Computed values

Within PBEsol + Landauer transport, Sn at the grain boundary of a Σ3 (112)[1-10] symmetric tilt bicrystal of fcc Ir (on Ir sites, solute coverage 1.38 atoms/nm²) (remark: the same calculation in r2SCAN missed its lab check on pure metals' clean boundaries; may not be converged) is found to have an added area-specific resistance vs. the undoped boundary of 0.060 fΩ m², an area-specific resistance of 0.622 fΩ m², a mean electron reflection probability of 55.6 % and a ballistic Landauer conductance per unit area of 0.8933 ×10¹⁵ S/m². Within r2SCAN + Landauer transport, W at the grain boundary of a Σ3 (112)[1-10] symmetric tilt bicrystal of fcc Cu (on Cu sites, solute coverage 3.19 atoms/nm²) (remark: this method missed its lab check on pure metals' clean boundaries; may not be converged) is found to have an added area-specific resistance vs. the undoped boundary of 1.02 fΩ m², an area-specific resistance of 1.13 fΩ m², a mean electron reflection probability of 56.0 % and a ballistic Landauer conductance per unit area of 0.4965 ×10¹⁵ S/m². Within r2SCAN + Landauer transport, Si at the Σ19 (331) symmetric tilt grain boundary about [1-10] in fcc Al (on Al sites, solute coverage 5.75 atoms/nm²) (remark: this method missed its lab check on pure metals' clean boundaries; may not be converged) is found to have an added area-specific resistance vs. the undoped boundary of 0.011 fΩ m², an area-specific resistance of 0.384 fΩ m², a mean electron reflection probability of 34.5 % and a ballistic Landauer conductance per unit area of 0.8985 ×10¹⁵ S/m². Within LAK + Landauer transport, Ta at the (221)[1-10] Σ9 STGB of fcc Rh (on Rh sites, solute coverage 2.31 atoms/nm²) (remark: the same calculation in r2SCAN missed its lab check on pure metals' clean boundaries; may not be converged) is found to have an added area-specific resistance vs. the undoped boundary of 0.116 fΩ m², an area-specific resistance of 0.513 fΩ m², a mean electron reflection probability of 53.8 % and a ballistic Landauer conductance per unit area of 1.050 ×10¹⁵ S/m².